HSE06 gives C on N's site in wurtzite AlN (space group P63mc) (in its lowest form at each charge) (remark: not checked against measurements) an E(−/0) - E_VBM of 1.68 eV, a pressure coefficient of the (0/-1) transition level relative to the valence band maximum of 4 meV/GPa and a pressure coefficient of the (0/-1) transition level relative to the conduction band, as depth below the CBM of 40 meV/GPa.
rev-vdW-DF2 gives Co_Mo point defect in suspended monolayer 2H-MoS2 (remark: such values missed their lab check) an E(+/2+) - E_VBM of -0.52 eV, an E_CBM - E(+/2+) of 2.25 eV, a vacuum-aligned ε(+2/+1) of -6.68 eV, an E(0/+) - E_VBM of 0.33 eV, an E_CBM - E(0/+) of 1.40 eV and a vacuum-aligned ε(+1/0) of -5.83 eV.